Computed values

formula; case; method; remark; result
low-density a-InGaZnO4 (ρ = 5.24 g/cm³); "Ga atom (bonded to 4 O; 2.87 Å from the defect) at interstitial H (charge -1; as a hydroxyl; nearest metals Ga at 2.5 Å, In at 2.6 Å, In at 2.9 Å, Ga at 2.9 Å and In at 3.0 Å)"; LAK on r²SCAN geometries; "such values missed their lab check; a learned potential made the glass; metals trap two of the electrons, and in HSE06 such forms are almost never as stable as charge +1; includes a lasting rearrangement of the glass"; quadrupole coupling C_Q of ⁷¹Ga 8.6 MHz
amorphous indium gallium zinc oxide with an atomic ratio of In:Ga:Zn = 5:1:6; "Ga atom (with a share of the trapped electrons; neighbours O at 1.85, 1.87 and 1.93 Å; nearest metal In at 2.70 Å; 1.64 Å from the defect) at an O vacancy (charge 0; the missing O was bonded to 2 In, 1 Ga and 1 Zn; nearest metals Ga at 1.6 Å, In at 1.8 Å, Zn at 2.3 Å, In at 2.7 Å and In at 3.5 Å)"; HSE06 on r²SCAN geometries; "such values missed their lab check; a learned potential made the glass; the sign means little, as η is near 1"; "quadrupole coupling C_Q of ⁷¹Ga 15.0 MHz; field-gradient asymmetry η 0.91"
amorphous Ga-Zn oxide (Ga:Zn = 1:2); "Ga atom (bonded to 4 O; 3.91 Å from the defect) at an O vacancy (charge 0; the missing O was bonded to 4 Zn; nearest metals Zn at 1.5 Å, Zn at 1.5 Å, Zn at 1.8 Å, Ga at 2.9 Å and Zn at 3.0 Å)"; LAK on r²SCAN geometries; "such values missed their lab check; a learned potential made the glass; the sign means little, as η is near 1"; quadrupole coupling C_Q of ⁷¹Ga 9.4 MHz
amorphous InGaO_x (In/Ga = 1/1); Ga atom (bonded to 5 O at 1.89 to 2.09 Å), pristine, quenched model 3; r²SCAN with semicore states; "such values missed their lab check; a learned potential made the glass"; quadrupole coupling C_Q of ⁷¹Ga -14.3 MHz
amorphous GaZnO_x (Ga/Zn = 5/1); Ga atom (bonded to 4 O at 1.79 to 1.83 Å), pristine, quenched model 2; r²SCAN with semicore states; "such values missed their lab check; a learned potential made the glass; the sign means little, as η is near 1"; quadrupole coupling C_Q of ⁷¹Ga 14.8 MHz
amorphous In-Ga-Zn oxide (In:Ga:Zn = 1:1:2); "Ga atom (with a share of the trapped electrons; neighbours O at 1.83, 1.92 and 1.92 Å; nearest metal Zn at 2.57 Å; 4.31 Å from the defect) at interstitial H (charge -1; as a hydroxyl; nearest metals Zn at 2.4 Å, Zn at 2.5 Å, In at 2.7 Å, Zn at 2.8 Å and Zn at 3.3 Å)"; HSE06 on r²SCAN geometries; "such values missed their lab check; a learned potential made the glass; metals trap two of the electrons, and in HSE06 such forms are almost never as stable as charge +1; includes a lasting rearrangement of the glass"; "quadrupole coupling C_Q of ⁷¹Ga 24.2 MHz; field-gradient asymmetry η 0.65"
amorphous InGaO_x (In/Ga = 1/5); Ga atom (bonded to 4 O at 1.80 to 1.91 Å), pristine, quenched model 2; r²SCAN; "such values missed their lab check; a learned potential made the glass"; "quadrupole coupling C_Q of ⁷¹Ga 16.0 MHz; field-gradient asymmetry η 0.39"
amorphous In-Ga-Zn oxide (In:Ga:Zn = 2:2:1); "Ga atom (bonded to 4 O; 4.00 Å from the defect) at interstitial H (charge -1; as H on metal; nearest metals Ga at 1.6 Å, Ga at 2.4 Å, Zn at 2.5 Å, Zn at 3.0 Å and In at 3.5 Å)"; LAK on r²SCAN geometries; "such values missed their lab check; a learned potential made the glass; usually not the lowest form at this charge; includes a lasting rearrangement of the glass"; quadrupole coupling C_Q of ⁷¹Ga -13.5 MHz
amorphous Ga-Zn oxide (Ga:Zn = 1:1); Ga atom (bonded to 5 O at 1.89 to 2.01 Å), defect-free, quenched sample 2; HSE06 on r²SCAN geometries; "such values missed their lab check; a learned potential made the glass"; quadrupole coupling C_Q of ⁷¹Ga 23.4 MHz
amorphous InGaO_x (In/Ga = 3/1); "Ga atom (neighbours O at 1.79, 1.86 and 1.87 Å; H at 1.61 Å; nearest metal In at 2.99 Å; 1.61 Å from the defect) at an O vacancy holding two H (charge +2; as one H on metal and a hydroxyl; the missing O was bonded to 1 In and 2 Ga; nearest metals In at 1.8 Å, Ga at 1.8 Å, Ga at 2.7 Å, Ga at 2.9 Å and Ga at 3.5 Å)"; HSE06 on r²SCAN geometries; "such values missed their lab check; a learned potential made the glass"; "quadrupole coupling C_Q of ⁷¹Ga -16.7 MHz; field-gradient asymmetry η 0.43"
amorphous Ga2O3 (a-Ga2O3); "Ga atom (with a share of the trapped electrons; neighbours O at 1.88, 1.96 and 2.02 Å; nearest metal Ga at 2.51 Å; 1.89 Å from the defect) at an O vacancy (charge 0; the missing O was bonded to 3 Ga; nearest metals Ga at 1.2 Å, Ga at 1.9 Å, Ga at 2.5 Å, Ga at 3.3 Å and Ga at 3.4 Å)"; r²SCAN; "such values missed their lab check; a learned potential made the glass; includes a lasting rearrangement of the glass; the sign means little, as η is near 1"; "quadrupole coupling C_Q of ⁷¹Ga 30.0 MHz; field-gradient asymmetry η 0.97"
amorphous indium gallium zinc oxide with an atomic ratio of In:Ga:Zn = 10:1:1; Ga atom (bonded to 4 O at 1.81 to 1.88 Å), pristine, quenched model 1; HSE06 on r²SCAN geometries; "such values missed their lab check; a learned potential made the glass; the sign means little, as η is near 1"; quadrupole coupling C_Q of ⁷¹Ga 15.5 MHz
amorphous indium gallium zinc oxide with an atomic ratio of In:Ga:Zn = 2:1:1; "Ga atom (bonded to 5 O; 3.90 Å from the defect) at an O vacancy (charge 0; the missing O was bonded to 4 In; nearest metals In at 1.7 Å, In at 1.9 Å, In at 2.4 Å, In at 2.7 Å and In at 3.6 Å)"; HSE06 on r²SCAN geometries; "such values missed their lab check; a learned potential made the glass"; quadrupole coupling C_Q of ⁷¹Ga 9.6 MHz
amorphous indium gallium zinc oxide with an atomic ratio of In:Ga:Zn = 1:3:6; Ga atom (bonded to 5 O at 1.83 to 2.21 Å), pristine, quenched model 2; r²SCAN; "such values missed their lab check; a learned potential made the glass"; "quadrupole coupling C_Q of ⁷¹Ga -22.5 MHz; field-gradient asymmetry η 0.74"
amorphous indium gallium zinc oxide with an atomic ratio of In:Ga:Zn = 1:3:2; "Ga atom (bonded to 4 O; 2.59 Å from the defect) at interstitial H (charge -1; as a hydroxyl; nearest metals Zn at 2.6 Å, Ga at 2.6 Å, Ga at 2.7 Å, In at 3.3 Å and In at 3.3 Å)"; LAK on r²SCAN geometries; "such values missed their lab check; a learned potential made the glass; metals trap two of the electrons, and in HSE06 such forms are almost never as stable as charge +1"; quadrupole coupling C_Q of ⁷¹Ga 11.1 MHz
amorphous indium gallium zinc oxide with an atomic ratio of In:Ga:Zn = 2:3:1; "Ga atom (bonded to 4 O; 3.87 Å from the defect) at an O vacancy holding two H (charge 0; as two H on metals; the missing O was bonded to 2 In, 1 Ga and 1 Zn; nearest metals In at 1.8 Å, Ga at 2.1 Å, Zn at 2.4 Å, In at 2.4 Å and In at 3.4 Å)"; LAK on r²SCAN geometries; "such values missed their lab check; a learned potential made the glass"; quadrupole coupling C_Q of ⁷¹Ga -15.1 MHz
amorphous In-Ga-Zn oxide (In:Ga:Zn = 3:2:1); Ga atom (bonded to 4 O at 1.84 to 1.90 Å) (the higher in coupling of 2 such), defect-free, quenched sample 2; r²SCAN; "such values missed their lab check; a learned potential made the glass"; "quadrupole coupling C_Q of ⁷¹Ga 23.6 MHz; field-gradient asymmetry η 0.60"
amorphous In-Ga-Zn oxide (In:Ga:Zn = 1:4:1); "Ga atom (bonded to 5 O; 3.06 Å from the defect) at an O vacancy holding one H (charge +1; as H on metal; the missing O was bonded to 3 Ga; nearest metals Ga at 1.8 Å, Ga at 2.0 Å, Ga at 2.2 Å, Ga at 3.1 Å and Zn at 3.1 Å)"; LAK on r²SCAN geometries; "such values missed their lab check; a learned potential made the glass"; quadrupole coupling C_Q of ⁷¹Ga -19.5 MHz
amorphous InGaO_x (In/Ga = 1/2); "Ga atom (bonded to 5 O; to 4 O without the defect; 3.51 Å from the defect) at an O vacancy holding one H (charge -1; as H on metal; the missing O was bonded to 2 In and 2 Ga; nearest metals Ga at 1.9 Å, Ga at 2.4 Å, In at 2.5 Å, In at 2.6 Å and In at 2.7 Å)"; LAK on r²SCAN geometries; "such values missed their lab check; a learned potential made the glass; metals trap two of the electrons, and in HSE06 such forms are almost never as stable as charge +1"; quadrupole coupling C_Q of ⁷¹Ga -16.7 MHz
amorphous In-Ga-Zn oxide (In:Ga:Zn = 1:2:1); "Ga atom (bonded to 5 O; 3.82 Å from the defect) at interstitial H (charge -1; as H on metal; nearest metals Zn at 1.6 Å, In at 2.2 Å, Ga at 2.2 Å, Ga at 3.3 Å and Zn at 3.6 Å)"; HSE06 on r²SCAN geometries; "such values missed their lab check; a learned potential made the glass; usually not the lowest form at this charge; includes a lasting rearrangement of the glass; the sign means little, as η is near 1"; quadrupole coupling C_Q of ⁷¹Ga -21.9 MHz
amorphous indium gallium zinc oxide with an atomic ratio of In:Ga:Zn = 4:1:1; Ga atom (bonded to 4 O at 1.82 to 1.85 Å), pristine, quenched model 3; r²SCAN; "such values missed their lab check; a learned potential made the glass"; "quadrupole coupling C_Q of ⁷¹Ga 18.8 MHz; field-gradient asymmetry η 0.75"